1. PbSrTi2O6 [No. 123]: r²SCAN V/N 12.1 Å^3/atom
2. Cd2Zn6S7Se [P3m1], +1.6% biaxial strain in the (0001) plane: Stillinger-Weber (force field) V/N 21.7 Å^3/atom
3. InNbO4 [I-4m2], at 15 GPa: PBE (remark: doubtful: it includes the strain energy of another functional's geometry) relative enthalpy ΔH vs. the Cmmm polymorph 143.7 meV per atom
4. 6H-carborundum, uniaxial strain ∥ [0001]: +3%, transverse dimensions constant: PBEsol direction-averaged hole mass mh (harmonic mean) 0.683 m0; vs experiment: unstrained SiC (6H, P63mc): hole mass 1 m_e
5. Ga3AlSb4 [P1], Cm order with 42% unlike pairs: PET-OMat-S (machine-learned potential) energy relative to the Pm ordering -0.004 meV per atom
6. Ni6AuCu2Sn3 [Immm]: PBEsol E_form -0.17 eV per atom
7. TaNb2VO10 [No. 6]: r²SCAN electron effective mass m* 2.39 m0
8. rock-salt silver monochloride, -1.5% uniaxial deformation along [001]: r²SCAN strain energy 0.633 meV per atom, uniaxial stress σ (positive in tension) -0.644 GPa
9. Cu2InAlO4 [P-3m1], -0.5% uniaxial strain along [0001]: MACE-MPA-0 (machine-learned potential) strain energy 0.307 meV per atom, uniaxial stress σ (positive in tension) -1.607 GPa
10. ordered Ta0.125Nb0.875N [No. 42]: PET-MAD-S 1.6 (machine-learned potential) lowest zone-centre optic mode frequency (negative when imaginary) 171.3 1/cm
11. YFeNi4Se8 [No. 216]: PBEsol magnetic moment 0.00 μB per atom
12. Ba2AlNbO6 [P4/mmm]: PBEsol C33 246.7 GPa, C44 121.2 GPa